Calculations on a neutral Si vacancy (site 2 of 6) in Pt3Ni5Si8 (space group Cm) (32-atom cell) with PBE yield a mean outward shift of the defect site's first shell of neighbours of 0.010 Å and a largest shift of a host atom of 0.110 Å.

Calculations on NaLaOSe (space group R3m, no. 160) with PBE yield a lattice constant a of 4.007 Å, a lattice constant c of 19.52 Å, a density of 4.713 g/cm³, a mean distance to the nearest neighbour of 2.627 Å and a shortest distance between two atoms of 2.456 Å.

Calculations on Co₃Cu (space group Pm3̄m, no. 221) with MACE-MPA-0 (machine-learned potential) yield a shear modulus (Hill average) of 88.85 GPa, a Young's modulus (Hill average) of 229.7 GPa, a highest zone-centre vibration of the computed cell of 239.9 cm⁻¹, an energy of mixing from Co and Cu in the Fm-3m structure of 124.4 meV/atom, a Poisson's ratio (Hill average) of 0.293 and a longitudinal speed of sound in a polycrystal of 5.828 km/s.

Calculations on neutral antisite scandium on the aluminum sublattice (ScAl) in Sc₂AlN₃ (space group P2₁/m, no. 11) (24-atom supercell, referenced to the pure elements) with LDA yield a defect formation energy of -1.83 eV.

With r²SCAN+rVV10, we obtain for an atomically thin sheet of NbOBrI (space group C2, no. 5) (layer number N = 1) an ionization energy of 5.64 eV.

Calculations on NaNCO (space group Cm, no. 8) with MACE-MPA-0 (machine-learned potential) yield a volume of 15.0 Å³/atom.

With PBE, we obtain for a neutral interstitial hydrogen atom (Hᵢ) in Y₂TeO₆ (space group R3̄, no. 148) (36 atoms per supercell) a net spin moment of the cell of 1 μB and a largest spin moment on one atom of 0.218 μB.

Calculations on Ge substituting for Si (site 3 of 4) in CoNi3Si4 (space group Pm) (1 in 16) with PBEsol yield a substitution energy of 0.58 eV.

Calculations on InGaAl₂Sb₄ (space group Pm, no. 6) with HSE06@PBE yield a theoretical widest gap near the Fermi level of 0.784 eV and a theoretical gap between filled and empty levels of 0.784 eV.

Calculations on Ti5Nb (space group P6/mmm) with r2SCAN yield a lattice constant a of 4.616 Å and a lattice constant c of 5.615 Å.

Calculations on Ag₂CuSn (space group Pmn2₁, no. 31) with PBE yield a density of states within about 0.2 eV of the Fermi level of 0.269 states/eV per atom.

With WC, we obtain for Cs₂FI (space group P4/mbm, no. 127) a hole mass (harmonic mean over directions) of 0.850 m_e.